First-principles data

crystal  space group  case  method  remark  result
Ru5Rh4Pt  Pm  neutral Ru-on-Rh antisite (next to 2 Pt, 4 Rh and 6 Ru), 40-atom cell  HSE06  -  electronic density of states near the Fermi level (within about 0.4 eV) 0.882 states/eV per atom
TiTaRu$_{2}$Al$_{4}$  P4mm, #99  -  OFR2  -  electronic density of states near the Fermi level (within about 0.4 eV) 0.618 states/eV per atom
Zr$_{2}$Si  I4/mcm, #140  antimony-on-silicon substitution, 1/8 substitution  r2SCAN  -  electronic density of states near the Fermi level (within about 0.4 eV) 0.494 states/eV per atom
A15 V3Pd  Pm-3n  As substituting for Pd, 1 in 8  r2SCAN  -  electronic density of states near the Fermi level (within about 0.4 eV) 1.111 states/eV per atom
HfTi4Se8Te2  P-3m1  neutral H interstitial, 45-atom cell  HSE06+D3(BJ)  -  electronic density of states near the Fermi level (within about 0.4 eV) 0.218 states/eV per atom
full-Heusler FeCo$_{2}$Ga  -  -  r2SCAN  -  electronic density of states near the Fermi level (within about 0.4 eV) 0.424 states/eV per atom; spin polarization P close to the Fermi level -14.79 %; maximum local spin moment 2.902 μB
BaPt$_{4}$In  F-43m, #216  -  rMS-RPBEl  doubtful  electronic density of states near the Fermi level (within about 0.4 eV) 0.377 states/eV per atom
Ni$_{3}$InC  R-3m, #166  -  HSE06  -  electronic density of states near the Fermi level (within about 0.4 eV) 0.312 states/eV per atom
NiAs-type TiS  -  iron-on-titanium substitution, 1/18 substitution  r2SCAN  doubtful: the cells may be in different spin or electronic states, so their differences needn't come from the stated change  electronic density of states near the Fermi level (within about 0.4 eV) 0.577 states/eV per atom; net magnetic moment of the simulation cell (spin only) 4.417 μB
Co$_{2}$ZnSi  Cmmm, #65  -  HSE06  -  electronic density of states near the Fermi level (within about 0.4 eV) 0.355 states/eV per atom; modulus of rigidity (Hill average) 103.6 GPa; aggregate Young's modulus Y (VRH) 266.8 GPa; Hill-averaged Poisson ratio 0.288; longitudinal acoustic velocity (polycrystalline average) 6.529 km s⁻¹; v$_{t}$ (polycrystal) 3.564 km s⁻¹
CuO  I4/m, #87  silver-on-copper substitution, 1/16 substitution  LDA+U  -  electronic density of states near the Fermi level (within about 0.4 eV) 0.484 states/eV per atom
Zr$_{2}$Zn$_{3}$Sn$_{3}$  Pmmm, #47  -  r2SCAN  -  electronic density of states near the Fermi level (within about 0.4 eV) 0.444 states/eV per atom
Hf8C4N3  C2/m  -  r²SCAN+D3(BJ)  -  electronic density of states near the Fermi level (within about 0.4 eV) 0.228 states/eV per atom
Hf$_{2}$NbCr$_{2}$C$_{5}$  R3m, #160  neutral hafnium vacancy (site 2 of 2), 40 atoms per supercell  PBEsol  -  electronic density of states near the Fermi level (within about 0.4 eV) 0.469 states/eV per atom; spin polarization P close to the Fermi level 17.21 %; net magnetic moment of the simulation cell (spin only) 6.694 μB; maximum local spin moment 1.400 μB
Ca$_{2}$Cu$_{4}$SiAs$_{3}$  P-4m2, #115  -  BEEF-vdW  -  electronic density of states near the Fermi level (within about 0.4 eV) 0.292 states/eV per atom
SrAuP  Pmmm, #47  neutral gold-on-phosphorus antisite, 24 atoms per supercell  r2SCAN  -  electronic density of states near the Fermi level (within about 0.4 eV) 0.248 states/eV per atom
L12 TiAl$_{3}$  -  silver-on-titanium substitution, 1/8 substitution  HSE06  -  electronic density of states near the Fermi level (within about 0.4 eV) 0.386 states/eV per atom
MgIr2In  Fm-3m  neutral Mg-on-In antisite, 32-atom cell  HSE06  -  electronic density of states near the Fermi level (within about 0.4 eV) 0.258 states/eV per atom
La$_{6}$As$_{3}$TeSe$_{2}$  P-1, #2  -  r2SCAN  -  electronic density of states near the Fermi level (within about 0.4 eV) 0.409 states/eV per atom
Y$_{6}$ZnTe$_{3}$S$_{2}$  C2/m, #12  phosphorus-on-tellurium substitution (site 1 of 2), 1/9 substitution  HSE06  -  electronic density of states near the Fermi level (within about 0.4 eV) 0.320 states/eV per atom
HfZr$_{2}$MoN$_{4}$  P3m1, #156  phosphorus-on-nitrogen substitution (next to 3 Hf and 3 Mo), 1/16 substitution  GAM  -  electronic density of states near the Fermi level (within about 0.4 eV) 0.414 states/eV per atom
FeRhS$_{4}$  P2$_{1}$/c, #14  neutral sulfur-on-rhodium antisite, 24 atoms per supercell  HSE06  -  electronic density of states near the Fermi level (within about 0.4 eV) 0.450 states/eV per atom
Ca$_{6}$MoO$_{8}$  I4/mmm, #139  copper-on-calcium substitution, 1/12 substitution  r2SCAN  -  electronic density of states near the Fermi level (within about 0.4 eV) 0.187 states/eV per atom; spin polarization P close to the Fermi level 95.36 %; net magnetic moment of the simulation cell (spin only) 3 μB; maximum local spin moment 1.506 μB
Ge$_{7}$Si$_{4}$C$_{3}$  Cm, #8  tin-on-carbon substitution (site 1 of 3), 1/9 substitution  SOGGA  -  electronic density of states near the Fermi level (within about 0.4 eV) 0.090 states/eV per atom